Computed values

## diamond cubic Si (Fd-3m), Se on Si's site next to Te on Si's site, charge +1, spin 1/2, about C3v symmetry, nucleus: Se with 3 Si at 2.41 to 2.42 Å, part of the defect, 2.41 Å from the atom with the most spin
HSE results
remark: probably depends on the cell's size; sensitive to the k-mesh
net spin within the atom's Voronoi cell: 0.027 electrons
s-projected spin magnetization within the atom's PAW sphere: 0.026 electrons
local p-channel spin population (PAW-sphere projection): -0.007 electrons
N_d↑ − N_d↓ in the atom's PAW sphere: 0.003 electrons

## hexagonal La2O3 (P-3m1), Ni on La's site, charge -2, spin 1/2, about C1 symmetry, nucleus: La with 7 O at 2.33 to 2.98 Å, 3.51 Å from the atom with the most spin, mean of 2 alike
PBEsol on HSE06 geometries results
net spin within the atom's Voronoi cell: 0.002 electrons

## 3C-SiC, N substituting for C adjacent to a Si-site vacancy, 3C polytype, charge -1, spin 1, about C3v symmetry, nucleus: Si with 4 C at 1.82 to 1.91 Å, 1.82 Å from the atom with the most spin, mean of 3 alike
DD-PBE0 on HSE06 geometries results
net spin within the atom's Voronoi cell: 0.004 electrons

## zinc-blende GaP (F-43m), Si on Ga's site next to Te on P's site, charge +1, spin 1/2, about C3v symmetry, nucleus: Ga with 4 P at 2.36 to 2.37 Å, 7.74 Å from the atom with the most spin, mean of 6 alike
HSE results
remark: this charge is never the stable one
net spin within the atom's Voronoi cell: 0.003 electrons
s-projected spin magnetization within the atom's PAW sphere: 0.001 electrons
local p-channel spin population (PAW-sphere projection): 0.001 electrons

## baddeleyite-type HfO₂, S substituting for O adjacent to Ti substituting for Hf, charge -1, spin 1/2, on the O site with 3 Hf at a mean 2.08 Å, about C1 symmetry, nucleus: Hf with 7 O at 2.04 to 2.25 Å, 3.24 Å from the atom with the most spin
r2SCAN on HSE06 geometries results
net spin within the atom's Voronoi cell: 0.006 electrons

## zinc-blende SiGe (F-43m), Tc on Si's site, an ordered alloy, charge 0, spin 1/2, about D2d symmetry, nucleus: Si with 4 Ge at 2.40 to 2.41 Å, 3.93 Å from the atom with the most spin, mean of 8 alike
r2SCAN on HSE06 geometries results
net spin within the atom's Voronoi cell: 0.002 electrons

## monoclinic ZrO₂ (P2₁/c), Nb substituting for Zr adjacent to Y substituting for Zr, charge -1, spin 1/2, about C1 symmetry, nucleus: Nb with 7 O at 2.01 to 2.28 Å, part of the defect and with the most spin
r2SCAN on HSE06 geometries results
net spin within the atom's Voronoi cell: 0.721 electrons

## alpha-quartz SiO₂ (P3₂21), B substituting for Si adjacent to Na in an interstitial position, charge -1, spin 1/2, about C1 symmetry, nucleus: Si with 4 O at 1.66 to 1.75 Å, with the most spin
PBEsol on HSE06 geometries results
remark: this charge is never the stable one
net spin within the atom's Voronoi cell: 0.448 electrons

## HfZrO₄ (Pc), F substituting for O adjacent to Sc substituting for Hf, polar orthorhombic phase, Hf and Zr in alternate (001) planes, charge -1, spin 1/2, on the O site with 2 Hf and 1 Zr at a mean 2.11 Å, about C1 symmetry, nucleus: Zr with 7 O at 2.06 to 2.26 Å, 3.52 Å from the atom with the most spin
HSE results
net spin within the atom's Voronoi cell: 0.020 electrons
s-projected spin magnetization within the atom's PAW sphere: 0.004 electrons
N_d↑ − N_d↓ in the atom's PAW sphere: 0.016 electrons

## rutile (TiO₂), Mo substituting for Ti, charge 0, spin 1, about C2h symmetry, nucleus: O with 2 Ti at 1.89 to 1.95 Å and 1 Mo at 2.05 Å, 2.05 Å from the atom with the most spin, mean of 2 alike
r2SCAN on HSE06 geometries results
net spin within the atom's Voronoi cell: 0.065 electrons

## diamond-cubic Ge (Fd-3m), Mn on a lattice site, at the measured lattice, charge -2, spin 5/2, about Td symmetry, nucleus: Ge with 3 Ge at 2.43 to 2.44 Å and 1 Mn at 2.46 Å, 2.46 Å from the atom with the most spin, mean of 4 alike
r2SCAN on HSE06 geometries results
net spin within the atom's Voronoi cell: 0.005 electrons

## rutile SnO₂ (P4₂/mnm), Y substituting for Sn, charge +1, spin 1, about C2v symmetry, nucleus: Sn with 6 O at 1.99 to 2.16 Å, 2.16 Å from the atom with the most spin, mean of 2 alike
DD-PBE0 on HSE06 geometries results
net spin within the atom's Voronoi cell: -0.007 electrons

## β-Si₃N₄ (P6₃/m), Cd substituting for Si, charge -1, spin 1/2, about Cs symmetry, nucleus: Cd with 4 N at 2.04 to 2.14 Å, part of the defect, 2.14 Å from the atom with the most spin
DD-PBE0 on HSE06 geometries results
net spin within the atom's Voronoi cell: 0.006 electrons

## zircon-type HfSiO₄, P substituting for Si adjacent to Ti substituting for Hf, charge -2, spin 1/2, about C1 symmetry, nucleus: Si with 4 O at 1.62 to 1.63 Å, 3.46 Å from the atom with the most spin
HSE results
net spin within the atom's Voronoi cell: 0.001 electrons
s-projected spin magnetization within the atom's PAW sphere: 0.001 electrons
local p-channel spin population (PAW-sphere projection): 0.001 electrons

## wurtzite GaN, Mn substituting for Ga adjacent to S substituting for N, charge 0, spin 5/2, about Cs symmetry, nucleus: Mn with 3 N at 2.02 to 2.03 Å and 1 S at 2.33 Å, part of the defect and with the most spin
PBEsol on HSE06 geometries results
net spin within the atom's Voronoi cell: 4.257 electrons

## wurtzite AlN (P6₃mc), Ru substituting for Al, charge 0, spin 1/2, about C1 symmetry, nucleus: Ru with 4 N at 2.01 to 2.10 Å, part of the defect and with the most spin
PBEsol on HSE06 geometries results
net spin within the atom's Voronoi cell: 0.616 electrons

## bixbyite In2O3 (Ia-3), Zn on In's site next to Zn on In's site, charge -1, spin 1/2, on the In site with 6 O at a mean 2.18 Å and the In site with 6 O at a mean 2.19 Å, about C1 symmetry, nucleus: Zn with 6 O at 2.07 to 2.25 Å, part of the defect, 2.07 Å from the atom with the most spin
DD-PBE0 on HSE06 geometries results
remark: this charge is never the stable one
net spin within the atom's Voronoi cell: 0.004 electrons

## rutile GeO₂ (P4₂/mnm), Sb substituting for Ge adjacent to a Ge-site vacancy, charge -2, spin 1/2, about C1 symmetry, nucleus: Sb with 6 O at 1.86 to 2.04 Å, part of the defect, 4.44 Å from the atom with the most spin
HSE results
net spin within the atom's Voronoi cell: 0.000 electrons

## zinc blende GaAs, O substituting for As adjacent to Si substituting for As, charge -1, spin 1/2, about C1 symmetry, nucleus: Ga with 4 As at 2.44 to 2.46 Å, 4.03 Å from the atom with the most spin
r2SCAN on HSE06 geometries results
remark: this charge is never the stable one
net spin within the atom's Voronoi cell: 0.026 electrons

## Si₂N₂O (Cmc2₁), Cr substituting for Si, charge 0, spin 1, about C1 symmetry, nucleus: Cr with 1 O at 1.73 Å and 3 N at 1.82 to 1.84 Å, part of the defect and with the most spin
DD-PBE0 on HSE06 geometries results
net spin within the atom's Voronoi cell: 1.921 electrons

## alpha-Al₂O₃ (R-3c), Mn substituting for Al, charge +1, spin 3/2, about C3 symmetry, nucleus: Al with 6 O at 1.85 to 1.96 Å, 3.28 Å from the atom with the most spin, mean of 3 alike
DD-PBE0 on HSE06 geometries results
net spin within the atom's Voronoi cell: 0.002 electrons

## C (Fd-3m), Pd on C's site, charge 0, spin 1, about C3v symmetry, nucleus: C with 3 C at 1.48 to 1.51 Å and 1 Pd at 1.86 Å, 1.86 Å from the atom with the most spin, mean of 3 alike
r2SCAN on HSE06 geometries results
net spin within the atom's Voronoi cell: 0.326 electrons